gallium zinc oxide (amorphous, 2 Ga per 1 Zn), O atom (bonded to 3 Ga; 2.82 Å from the defect) at an O vacancy (charge +2; the missing O was bonded to 2 Ga and 1 Zn; nearest metals Ga at 2.0 Å, Ga at 2.4 Å, Zn at 2.9 Å, Ga at 3.0 Å and Zn at 3.7 Å) by HSE06 on r2SCAN geometries (remark: such values missed their lab check; a learned potential made the glass; includes a lasting rearrangement of the glass) => ¹⁷O NMR quadrupolar coupling parameter C_Q 6.36 MHz
a-In–Ga–Zn–O with cation ratio In:Ga:Zn = 2:1:1, O atom (bonded to 4 In; 3.75 Å from the defect) at interstitial H (charge -1; as a hydroxyl; nearest metals Zn at 2.6 Å, In at 2.7 Å, In at 3.0 Å, In at 3.1 Å and In at 3.1 Å) by HSE06 on r2SCAN geometries (remark: such values missed their lab check; a learned potential made the glass; metals trap two of the electrons, and in HSE06 such forms are almost never as stable as charge +1; includes a lasting rearrangement of the glass) => ¹⁷O NMR quadrupolar coupling parameter C_Q 1.22 MHz
indium zinc oxide (amorphous, 2 In per 1 Zn), O atom (bonded to 3 In; 3.25 Å from the defect) at interstitial H (charge -1; as a hydroxyl; nearest metals Zn at 2.5 Å, Zn at 2.6 Å, In at 2.7 Å, In at 2.8 Å and In at 2.9 Å) by LAK on r2SCAN geometries (remark: such values missed their lab check; a learned potential made the glass; metals trap two of the electrons, and in HSE06 such forms are almost never as stable as charge +1; includes a lasting rearrangement of the glass) => ¹⁷O NMR quadrupolar coupling parameter C_Q 3.46 MHz
indium zinc oxide (amorphous, 1 In per 2 Zn), O atom (bonded to 4 Zn; 3.62 Å from the defect) at interstitial H (charge -1; as H on metal; nearest metals Zn at 1.7 Å, Zn at 2.0 Å, In at 2.0 Å, In at 2.8 Å and Zn at 3.3 Å) by r²SCAN (remark: such values missed their lab check; a learned potential made the glass; it may ionize in a larger cell; usually not the lowest form at this charge) => ¹⁷O NMR quadrupolar coupling parameter C_Q 2.03 MHz, asymmetry parameter η of the electric field gradient tensor 0.77
gallium zinc oxide (amorphous, 5 Ga per 1 Zn), O atom (bonded to 3 Ga; 2.94 Å from the defect) at an O vacancy holding two H (charge 0; as two H on metals; the missing O was bonded to 3 Ga; nearest metals Ga at 1.7 Å, Ga at 1.9 Å, Ga at 2.3 Å, Ga at 3.3 Å and Ga at 3.4 Å) by r²SCAN (remark: such values missed their lab check; a learned potential made the glass) => ¹⁷O NMR quadrupolar coupling parameter C_Q 6.21 MHz, asymmetry parameter η of the electric field gradient tensor 0.47
amorphous In-Ga oxide (In:Ga = 2:1), O atom (bonded to 3 In and 1 Ga at 1.96 to 2.41 Å), defect-free, quenched sample 7 by r²SCAN (remark: such values missed their lab check; a learned potential made the glass) => ¹⁷O NMR quadrupolar coupling parameter C_Q 1.97 MHz, asymmetry parameter η of the electric field gradient tensor 0.75
gallium zinc oxide (amorphous, 1 Ga per 1 Zn), O atom (of a hydroxyl; neighbours Ga at 1.92 Å (which has 4 O), Ga at 1.95 Å (4 O); H at 0.974 Å; 0.97 Å from the defect) at an O vacancy holding two H (charge +2; as one H on metal and a hydroxyl; the missing O was bonded to 2 Ga and 1 Zn; nearest metals Ga at 1.9 Å, Ga at 1.9 Å, Ga at 3.5 Å, Zn at 3.8 Å and Ga at 3.8 Å) by LAK on r2SCAN geometries (remark: such values missed their lab check; a learned potential made the glass; includes a lasting rearrangement of the glass; the sign means little, as η is near 1) => ¹⁷O NMR quadrupolar coupling parameter C_Q 7.18 MHz, asymmetry parameter η of the electric field gradient tensor 0.90
amorphous InGaZnO4 (cooled at 270 K/ps), O atom (bonded to 2 In and 1 Ga; 3.76 Å from the defect) at an O vacancy with one H 2.7 Å away (charge -1; as H on metal; the missing O was bonded to 1 In, 1 Ga and 1 Zn; the metals nearest to the vacant site are In at 1.3 Å, Ga at 1.6 Å, Zn at 2.7 Å, In at 3.1 Å and Ga at 3.4 Å) by r²SCAN (remark: such values missed their lab check; a learned potential made the glass; metals trap two of the electrons, and in HSE06 such forms are almost never as stable as charge +1) => ¹⁷O NMR quadrupolar coupling parameter C_Q 4.72 MHz, asymmetry parameter η of the electric field gradient tensor 0.58
a-In–Ga–Zn–O with cation ratio In:Ga:Zn = 2:1:2, O atom (bonded to 1 In, 1 Ga and 1 Zn at 1.84 to 2.11 Å), quenched structure 5, no defects by r²SCAN (remark: such values missed their lab check; a learned potential made the glass) => ¹⁷O NMR quadrupolar coupling parameter C_Q 5.55 MHz, asymmetry parameter η of the electric field gradient tensor 0.68
amorphous Ga-Zn oxide (Ga:Zn = 1:5), O atom (bonded to 1 Ga and 3 Zn at 1.89 to 2.09 Å), defect-free, quenched sample 4 by r²SCAN (remark: such values missed their lab check; a learned potential made the glass) => ¹⁷O NMR quadrupolar coupling parameter C_Q -0.89 MHz, asymmetry parameter η of the electric field gradient tensor 0.69
a-In–Ga–Zn–O with cation ratio In:Ga:Zn = 1:4:1, O atom (bonded to 1 In and 2 Ga; 3.93 Å from the defect) at an O vacancy holding one H (charge -1; as H on metal; the missing O was bonded to 1 In and 2 Ga; nearest metals In at 1.8 Å, Ga at 1.8 Å, Ga at 2.4 Å, Ga at 3.2 Å and Ga at 3.3 Å) by r²SCAN (remark: such values missed their lab check; a learned potential made the glass; metals trap two of the electrons, and in HSE06 such forms are almost never as stable as charge +1) => ¹⁷O NMR quadrupolar coupling parameter C_Q 6.14 MHz, asymmetry parameter η of the electric field gradient tensor 0.32
indium gallium oxide (amorphous, 1 In per 1 Ga), O atom (bonded to 4 In; 2.37 Å from the defect) at an O vacancy holding one H (charge +1; as H on metal; the missing O was bonded to 3 In and 1 Ga; nearest metals In at 2.5 Å, In at 2.5 Å, In at 2.7 Å, Ga at 2.7 Å and In at 3.0 Å) by LAK on r2SCAN geometries (remark: such values missed their lab check; a learned potential made the glass; includes a lasting rearrangement of the glass) => ¹⁷O NMR quadrupolar coupling parameter C_Q -2.42 MHz
a-In–Ga–Zn–O with cation ratio In:Ga:Zn = 2:3:1, O atom (bonded to 2 In and 1 Ga; to 2 In, 1 Ga and 1 Zn without the defect; 2.84 Å from the defect) at an O vacancy holding one H (charge -1; as H on metal; the missing O was bonded to 2 In, 1 Ga and 1 Zn; nearest metals In at 1.7 Å, Zn at 2.2 Å, Ga at 2.3 Å, In at 3.1 Å and Ga at 3.4 Å) by HSE06 on r2SCAN geometries (remark: such values missed their lab check; a learned potential made the glass; it may ionize in a larger cell; metals trap two of the electrons, and in HSE06 such forms are almost never as stable as charge +1) => ¹⁷O NMR quadrupolar coupling parameter C_Q 6.01 MHz
indium gallium oxide (amorphous, 1 In per 2 Ga), O atom (bonded to 1 In and 2 Ga; 3.60 Å from the defect) at an O vacancy holding one H (charge -1; as H on metal; the missing O was bonded to 1 In and 2 Ga; nearest metals Ga at 1.5 Å, In at 1.6 Å, Ga at 2.3 Å, Ga at 3.3 Å and In at 3.4 Å) by r²SCAN (remark: such values missed their lab check; a learned potential made the glass; metals trap two of the electrons, and in HSE06 such forms are almost never as stable as charge +1) => ¹⁷O NMR quadrupolar coupling parameter C_Q 5.40 MHz, asymmetry parameter η of the electric field gradient tensor 0.45
amorphous In-Ga-Zn oxide (In:Ga:Zn = 5:1:6), O atom (bonded to 3 In and 1 Zn; 3.72 Å from the defect) at an O vacancy (charge +2; the missing O was bonded to 1 In, 1 Ga and 2 Zn; nearest metals Zn at 1.9 Å, Zn at 2.2 Å, Ga at 2.4 Å, In at 2.6 Å and Zn at 3.1 Å) by r²SCAN (remark: such values missed their lab check; a learned potential made the glass) => ¹⁷O NMR quadrupolar coupling parameter C_Q 2.33 MHz, asymmetry parameter η of the electric field gradient tensor 0.68
a-In–Ga–Zn–O with cation ratio In:Ga:Zn = 3:2:1, O atom (bonded to 2 Ga and 1 Zn; 3.63 Å from the defect) at interstitial H (charge -1; as a hydroxyl; nearest metals Zn at 2.4 Å, Ga at 2.4 Å, Ga at 2.5 Å, Ga at 2.7 Å and In at 2.9 Å) by LAK on r2SCAN geometries (remark: such values missed their lab check; a learned potential made the glass; metals trap two of the electrons, and in HSE06 such forms are almost never as stable as charge +1; includes a lasting rearrangement of the glass) => ¹⁷O NMR quadrupolar coupling parameter C_Q 4.75 MHz
indium gallium oxide (amorphous, 1 In per 5 Ga), O atom (bonded to 4 Ga; 2.43 Å from the defect) at an O vacancy (charge +2; the missing O was bonded to 1 In and 2 Ga; nearest metals Ga at 2.2 Å, Ga at 2.4 Å, Ga at 2.8 Å, Ga at 2.8 Å and In at 2.9 Å) by LAK on r2SCAN geometries (remark: such values missed their lab check; a learned potential made the glass) => ¹⁷O NMR quadrupolar coupling parameter C_Q 3.39 MHz
a-In–Ga–Zn–O with cation ratio In:Ga:Zn = 1:1:2, O atom (bonded to 4 In at 2.07 to 2.47 Å), quenched structure 7, no defects by r²SCAN (remark: such values missed their lab check; a learned potential made the glass) => ¹⁷O NMR quadrupolar coupling parameter C_Q -4.05 MHz, asymmetry parameter η of the electric field gradient tensor 0.64
indium zinc oxide (amorphous, 1 In per 1 Zn), O atom (bonded to 3 In and 1 Zn; 2.79 Å from the defect) at an O vacancy (charge 0; the missing O was bonded to 4 In; nearest metals In at 1.4 Å, In at 2.0 Å, In at 2.4 Å, In at 2.5 Å and Zn at 3.3 Å) by HSE06 on r2SCAN geometries (remark: such values missed their lab check; a learned potential made the glass) => ¹⁷O NMR quadrupolar coupling parameter C_Q 3.27 MHz
a-In–Ga–Zn–O with cation ratio In:Ga:Zn = 4:1:1, O atom (bonded to 3 In and 1 Zn; 2.83 Å from the defect) at interstitial H (charge -1; as a hydroxyl; nearest metals Zn at 2.5 Å, In at 2.5 Å, In at 2.7 Å, In at 2.8 Å and In at 3.0 Å) by LAK on r2SCAN geometries (remark: such values missed their lab check; a learned potential made the glass; metals trap two of the electrons, and in HSE06 such forms are almost never as stable as charge +1; includes a lasting rearrangement of the glass; the sign means little, as η is near 1) => ¹⁷O NMR quadrupolar coupling parameter C_Q 2.19 MHz
amorphous In-Zn oxide (In:Zn = 5:1), O atom (bonded to 2 In and 2 Zn; 2.48 Å from the defect) at interstitial H (charge -1; as H on metal; nearest metals In at 1.9 Å, In at 2.0 Å, In at 2.9 Å, Zn at 3.1 Å and Zn at 3.4 Å) by LAK on r2SCAN geometries (remark: such values missed their lab check; a learned potential made the glass; usually not the lowest form at this charge) => ¹⁷O NMR quadrupolar coupling parameter C_Q 2.38 MHz
In2O3 with an amorphous structure, O atom (bonded to 4 In; 3.00 Å from the defect) at interstitial H (charge -1; as a hydroxyl; nearest metals In at 2.5 Å, In at 2.6 Å, In at 2.8 Å, In at 2.9 Å and In at 3.3 Å) by r²SCAN (remark: such values missed their lab check; a learned potential made the glass; it may ionize in a larger cell; metals trap two of the electrons, and in HSE06 such forms are almost never as stable as charge +1) => ¹⁷O NMR quadrupolar coupling parameter C_Q -2.35 MHz, asymmetry parameter η of the electric field gradient tensor 0.50
amorphous Ga-Zn oxide (Ga:Zn = 1:2), O atom (bonded to 1 Ga and 3 Zn; 3.38 Å from the defect) at an O vacancy holding one H (charge +1; as H on metal; the missing O was bonded to 1 Ga and 2 Zn; nearest metals Ga at 1.8 Å, Zn at 1.9 Å, Zn at 2.6 Å, Zn at 3.4 Å and Ga at 3.4 Å) by LAK on r2SCAN geometries (remark: such values missed their lab check; a learned potential made the glass) => ¹⁷O NMR quadrupolar coupling parameter C_Q -1.54 MHz
amorphous In-Ga oxide (In:Ga = 3:1), O atom (bonded to 2 In and 1 Ga; 2.50 Å from the defect) at an O vacancy (charge +2; the missing O was bonded to 4 In; nearest metals In at 2.5 Å, In at 2.6 Å, In at 2.7 Å, In at 2.8 Å and Ga at 2.9 Å) by HSE06 on r2SCAN geometries (remark: such values missed their lab check; a learned potential made the glass) => ¹⁷O NMR quadrupolar coupling parameter C_Q 4.06 MHz